With DFT (PBE), we obtain for Pt4Ni2CuAgAl8 [Imm2] (+1% biaxial strain in the (001) plane) a near-Fermi-level density of states (DOS, window half-width ≈ 0.4 eV) of 0.292 states/eV per atom and an avg. in-plane stress (+ = tension) of 1.088 GPa.

Calculations on wurtzite AlP with WC yield a calculated minimum vertical band gap of 2.271 eV. Experiment gives AlP (zincblende, F-43m) a smallest direct gap of 3.62 eV (298 K).

Calculations on TaMo₃As₄ [P-6m2] with PET-MAD-S 1.6 (machine-learned potential) yield a formation enthalpy of -0.35 eV/atom.

With DFT (PBEsol), we obtain for W₂MoGeSi₅ [Cm] a volume per atom of 13.6 Å^3/atom.

With DFT (PBE), we obtain for In₂PSb [R-3m] a mass per unit volume of 6.339 g/cm3, an average nearest-neighbour interatomic distance of 2.855 Å, a unit-cell edge length a of 4.000 Å, a c-axis length of 21.68 Å and an average nearest-neighbor distance at the 6-coordinate P site of 2.769 Å.

Calculations on orthorhombic tridymite (SiO₂) [C222₁] (+1.6% strain along [100], no Poisson relaxation) with non-SCC DFTB (tight binding) yield a lowest zone-center optical phonon frequency (negative if imaginary) of 52.39 1/cm.

Calculations on Pb2SSe [R-3m] with PET-MAD-S 1.6 (machine-learned potential) (remark: doubtful: it includes the strain energy of another functional's geometry) yield a formation enthalpy of -0.69 eV/atom.

With r2SCAN meta-GGA, we obtain for Sr₂SnTiO₆ [Pmm2] (remark: doubtful) a hole eff. mass (directional harmonic avg.) of 1.131 mₑ.